DFT results

- amorphous InGaZnO4, Ga atom (bonded to 4 O; 2.54 Å from the defect) at an O vacancy holding two H (charge +2; as one H on metal and a hydroxyl; the missing O was bonded to 3 In and 1 Ga; nearest metals In at 2.1 Å, In at 2.2 Å, Ga at 2.3 Å, In at 2.4 Å and Ga at 3.4 Å): r2SCAN meta-GGA (remark: such values missed their lab check; a learned potential made the glass; the sign means little, as η is near 1) ⁷¹Ga quadrupolar coupling constant C_Q 20.8 MHz, quadrupole asymmetry parameter η 0.94